Computed values

tetragonal HfTiGe (001) (No. 139), film thickness 22.1 Å; LDA (remark: doubtful: it includes the strain energy of another functional's geometry); surface energy: 1.95 J/m²
tetragonal Cs2RbIn9 (No. 119); PET-MAD-S 1.6 (machine-learned potential); elastic constant C44: 14.55 GPa; highest zone-centre vibration of the computed cell: 195.7 cm⁻¹; energy of mixing from CsIn3 and RbIn3 in the I-4m2 structure: -0.257 meV/atom; Poisson's ratio (Hill average): 0.267; longitudinal speed of sound in a polycrystal: 2.836 km/s; transverse speed of sound in a polycrystal: 1.598 km/s
monoclinic Pb6SeS3Te2 (No. 5); HSE06; mean distance from S to its 6 nearest neighbours: 3.040 Å; mean distance from Se to its 6 nearest neighbours: 3.106 Å
orthorhombic In3AlPSb3 (No. 25), neutral P self-interstitial, cell size N_atoms = 32; PBEsol (remark: doubtful); net spin moment of the cell: 0.333 μB; largest spin moment on one atom: 0.067 μB
ScURe4 (P63mc); HSE06 (remark: doubtful: it includes the strain energy of another functional's geometry); energy of mixing from URe2 and ScRe2 in the P63/mmc structure: -8.358 meV/atom
monoclinic Zn3GeTe2F6 (No. 5); r²SCAN+D3(BJ); formation energy: -1.91 eV per atom
rhombohedral Sc4Pt2PdCu (No. 166), Ga-on-Pt substitution, 1-in-8 replacement; r²SCAN+rVV10+SOC; density of states within about 0.4 eV of the Fermi level: 0.571 states/eV per atom
4Hb-TaS2 (No. 194), freestanding sheet, 3-layer slab; r²SCAN+D3(BJ); cleavage energy: 0.59 J/m²
trigonal Li2RuBr6 (No. 162), freestanding sheet, 2-layer slab; HSE06+D3(BJ); ionization potential: 7.35 eV
hexagonal HfCuZn (10-10) (No. 189), film thickness 11.7 Å; r²SCAN+SOC; work function: 3.96 eV
tetragonal BeAg2I4 (No. 121); HISS; calculated band gap: 4.04 eV
tetragonal LaMnRuP2 (No. 119), neutral La vacancy, cell size N_atoms = 25; PBEsol+DMFT; largest lasting moment of a d shell in the paramagnet: 0.741 μB; largest instantaneous moment of a d shell: 2.080 μB